{"formula": "zirconium tin sulfide ZrSn₂S₆", "sg": "C2/m, monoclinic", "xc": "MACE-MPA-0+D3(BJ) (machine-learned potential)", "volume per atom [A^3/atom]": 22.2}
{"formula": "As1 Ga2 In1 Sb2 (112̄0)", "sg": "P3m1, trigonal", "case": "film thickness 8.8 Å", "xc": "PBE", "average nearest-neighbor distance ⟨d_NN⟩ [Å]": 2.615, "extent of the slab's atomic coordinates along the surface normal [Å]": 7.743, "shortest nearest-neighbor distance [Å]": 2.461}